PET-OMat-S (machine-learned potential) gives ZrHf$_{2}$STe$_{4}$Se (Cm, #8) (remark: doubtful: it includes the strain energy of another functional's geometry) an enthalpy of formation of -1.0 eV atom⁻¹.